Computed values

r2SCAN shifted to the HSE06 gap run on layered perovskite Na2La2Ti3O10 finished: ordinary refractive index at 589 nm = 2.15, real part of the refractive index for E ∥ c at 589 nm = 2.18
r2SCAN+rVV10 shifted to the HSE06 gap run on CsSbSe2 (space group P21/c, monoclinic) finished: n(589 nm) at 16° from the a axis = 2.62, index of refraction for b-polarized light (589 nm) = 3.06, principal index of refraction at λ = 589 nm with vibration direction 29° from c = 3.44
r2SCAN shifted to the HSE06 gap with spin–orbit coupling run on FrAu3S2 (francium gold sulfide) (space group P-3m1, trigonal) finished: ordinary refractive index at 589 nm = 2.76, real part of the refractive index for E ∥ c at 589 nm = 2.40
r2SCAN+rVV10 shifted to the HSE06 gap run on SbAsSe3 (space group Pnma) finished: refractive index n_a at 589 nm = 5.38, index of refraction for b-polarized light (589 nm) = 6.68, real part of the refractive index for E ∥ c at 589 nm = 4.94
r2SCAN shifted to the HSE06 gap run on La2O2Se (lanthanum oxyselenide) (space group I4/mmm, tetragonal) finished: ordinary refractive index at 589 nm = 2.45, real part of the refractive index for E ∥ c at 589 nm = 2.32
r2SCAN+U+rVV10 shifted to the HSE06 gap run on KHgMnBr5 (potassium mercury manganese bromide) (space group C2/c, monoclinic) finished: refractive index nearly perpendicular to (100) at a wavelength of 589 nm = 2.00, index of refraction for b-polarized light (589 nm) = 2.03, principal index of refraction at λ = 589 nm with vibration direction 5° from c = 2.13
r2SCAN shifted to the HSE06 gap run on Cr2OSe (space group P21/m, monoclinic) finished: principal index of refraction at λ = 589 nm with vibration direction 33° from c = 3.66, index of refraction for b-polarized light (589 nm) = 3.89, n(589 nm) at 47° from the a axis = 4.43
r2SCAN+rVV10 shifted to the HSE06 gap run on SbXeF7 (space group P21/c) finished: principal index of refraction at λ = 589 nm with vibration direction 25° from c = 1.47, n(589 nm) at 32° from the a axis = 1.53, index of refraction for b-polarized light (589 nm) = 1.68
r2SCAN shifted to the HSE06 gap with spin–orbit coupling run on BaPaTaO6 (space group P-31c) finished: ordinary refractive index at 589 nm = 1.97, real part of the refractive index for E ∥ c at 589 nm = 1.83
r2SCAN shifted to the HSE06 gap run on CaAgW2O8 (calcium silver tungsten oxide) (space group P-1, triclinic) finished: principal index of refraction at λ = 589 nm with vibration direction 48° from c = 1.72, n(589 nm) at 29° from the a axis = 1.91, principal refractive index at 589 nm (33° from b) = 2.08
r2SCAN+U+rVV10 shifted to the HSE06 gap run on BiCrO4 (space group P21/c) finished: principal index of refraction at λ = 589 nm with vibration direction 21° from c = 2.47, n(589 nm) at 58° from the a axis = 2.63, index of refraction for b-polarized light (589 nm) = 2.78
r2SCAN shifted to the HSE06 gap with spin–orbit coupling run on Sr2UO2N2 (space group I4/mmm) finished: ordinary refractive index at 589 nm = 2.82, real part of the refractive index for E ∥ c at 589 nm = 2.21
r2SCAN shifted to the HSE06 gap run on SrCa2WN4 (space group Pbca) finished: refractive index n_a at 589 nm = 2.34, index of refraction for b-polarized light (589 nm) = 2.37, real part of the refractive index for E ∥ c at 589 nm = 2.37
r2SCAN shifted to the HSE06 gap run on ZrTiO4 (space group C2/m) finished: n(589 nm) at 29° from the a axis = 2.08, index of refraction for b-polarized light (589 nm) = 2.13, principal index of refraction at λ = 589 nm with vibration direction 46° from c = 2.18 [measured: ZrTiO4 (Pbcn): refractive index 2.2 (film, at 500 nm)]
r2SCAN+U shifted to the HSE06 gap run on V2O3(OH)3 (space group P-1, triclinic) finished: n(589 nm) at 21° from the a axis = 1.34, principal index of refraction at λ = 589 nm with vibration direction 30° from c = 1.89, principal refractive index at 589 nm (32° from b) = 2.06
r2SCAN shifted to the HSE06 gap run on Rb6CuSi2O8 (space group P-1, triclinic) finished: principal refractive index at 589 nm (39° from b) = 1.58, principal index of refraction at λ = 589 nm with vibration direction 48° from c = 1.59, principal index of refraction at λ = 589 nm with vibration direction 47° from c = 1.65
r2SCAN shifted to the HSE06 gap run on Rb2Zn5P4 (rubidium zinc phosphide) (space group Cmcm, orthorhombic) finished: refractive index n_a at 589 nm = 3.45, index of refraction for b-polarized light (589 nm) = 3.60, real part of the refractive index for E ∥ c at 589 nm = 3.60
r2SCAN+U+rVV10 shifted to the HSE06 gap run on FeNF2 (space group C2/m) finished: n(589 nm) at 12° from the a axis = 1.40, index of refraction for b-polarized light (589 nm) = 1.43, principal index of refraction at λ = 589 nm with vibration direction 14° from c = 1.52
r2SCAN+rVV10 shifted to the HSE06 gap run on C10H8CuN10 (space group P21/c, monoclinic) finished: index of refraction for b-polarized light (589 nm) = 1.54, principal index of refraction at λ = 589 nm with vibration direction 47° from c = 1.69, n(589 nm) at 26° from the a axis = 1.99
r2SCAN shifted to the HSE06 gap run on La2CdPtO6 (lanthanum cadmium platinum oxide) (space group P21/c, monoclinic) finished: principal index of refraction at λ = 589 nm with vibration direction 52° from c = 2.29, n(589 nm) at 17° from the a axis = 2.33, index of refraction for b-polarized light (589 nm) = 2.35
r2SCAN+U shifted to the HSE06 gap run on CaNi2(VO)2(PO4)4 (space group Pmc21, orthorhombic) finished: refractive index n_a at 589 nm = 1.97, index of refraction for b-polarized light (589 nm) = 2.04, real part of the refractive index for E ∥ c at 589 nm = 2.25
r2SCAN shifted to the HSE06 gap run on YBiO3 (yttrium bismuth oxide) (space group C2/c, monoclinic) finished: index of refraction for b-polarized light (589 nm) = 2.12, principal index of refraction at λ = 589 nm with vibration direction 11° from c = 2.17, n(589 nm) at 29° from the a axis = 2.18
r2SCAN shifted to the HSE06 gap with spin–orbit coupling run on Cs4Pb3F10 (cesium lead fluoride) (space group I4/mmm, tetragonal) finished: ordinary refractive index at 589 nm = 1.74, real part of the refractive index for E ∥ c at 589 nm = 1.73
r2SCAN+U shifted to the HSE06 gap run on Li2Mn(HPO4)(PO4) (space group P21, monoclinic) finished: index of refraction for b-polarized light (589 nm) = 1.72, principal index of refraction at λ = 589 nm with vibration direction 5° from c = 1.75, refractive index nearly perpendicular to (100) at a wavelength of 589 nm = 1.79